DFT results

Task: estimate the DD-PBE0 on HSE06 geometries result for substitutional aluminum in cubic diamond (C) (charge 0, spin 1/2, about C3v symmetry, nucleus: Al with 4 C at 1.77 to 1.84 Å, part of the defect, 1.84 Å from the atom with the most spin) (remark: the isotropic part lacks core polarization).
Answer: a_iso(²⁷Al) -35.1 MHz and ²⁷Al anisotropic hyperfine constant b (A∥ = a + 2b) 22.7 MHz

Task: estimate the r²SCAN on HSE06 geometries result for an oxygen–aluminum divacancy in θ-Al₂O₃ (charge 0, spin 1/2, on the Al site with 4 O at a mean 1.77 Å and the O site with 3 Al at a mean 1.83 Å, about Cs symmetry, nucleus: Al with 4 O at 1.73 to 1.80 Å, 3.37 Å from the atom with the most spin, mean of 2 alike) (remark: the isotropic part lacks core polarization).
Answer: a_iso(²⁷Al) -1.10 MHz and ²⁷Al anisotropic hyperfine constant b (A∥ = a + 2b) 0.46 MHz

Q: What does PBEsol on HSE06 geometries give for a vacancy of N in wurtzite AlN (space group P63mc) (charge +2, spin 1/2, about C3v symmetry, nucleus: Al with 3 N at 1.82 Å, 3.66 Å from the atom with the most spin) (remark: the isotropic part lacks core polarization)?
A: The a_iso(²⁷Al) is -2.31 MHz and the ²⁷Al anisotropic hyperfine constant b (A∥ = a + 2b) is 2.74 MHz.

Q: What does HSE06 give for a complex of the fluorine interstitial and an aluminum atom occupying a silicon lattice site in low quartz (SiO₂) (charge -1, spin 1/2, about C1 symmetry, nucleus: Al with 4 O at 1.70 to 1.83 Å, part of the defect, 1.83 Å from the atom with the most spin) (remark: the isotropic part lacks core polarization)?
A: The a_iso(²⁷Al) is -9.01 MHz and the ²⁷Al anisotropic hyperfine constant b (A∥ = a + 2b) is 1.77 MHz.

Task: estimate the PBEsol on HSE06 geometries result for a complex of the chromium interstitial and substitutional aluminum in Si (charge 0, spin 5/2, about C3v symmetry, nucleus: Al with 4 Si at 2.36 to 2.49 Å and 1 Cr at 2.51 Å, part of the defect, 2.51 Å from the atom with the most spin) (remark: the isotropic part lacks core polarization).
Answer: a_iso(²⁷Al) -3.11 MHz and ²⁷Al anisotropic hyperfine constant b (A∥ = a + 2b) -0.46 MHz

Task: estimate the r²SCAN on HSE06 geometries result for a complex of a carbon atom occupying a silicon lattice site and an aluminum atom occupying a silicon lattice site in β-Si₃N₄ (charge 0, spin 1/2, about C1 symmetry, nucleus: Al with 4 N at 1.81 to 1.93 Å, part of the defect, 3.33 Å from the atom with the most spin) (remark: the isotropic part lacks core polarization).
Answer: a_iso(²⁷Al) -4.92 MHz and ²⁷Al anisotropic hyperfine constant b (A∥ = a + 2b) 0.46 MHz

Task: estimate the DD-PBE0 on HSE06 geometries result for an aluminum atom occupying a zirconium lattice site in hafnium zirconium oxide (HfZrO₄) (space group Pc) (polar orthorhombic phase, Hf and Zr in alternate (001) planes, charge +1, spin 1, about C1 symmetry, nucleus: Al with 6 O at 1.90 to 2.03 Å, part of the defect, 1.95 Å from the atom with the most spin) (remark: a lower, rearranged state exists; the isotropic part lacks core polarization).
Answer: a_iso(²⁷Al) -20.2 MHz and ²⁷Al anisotropic hyperfine constant b (A∥ = a + 2b) -0.42 MHz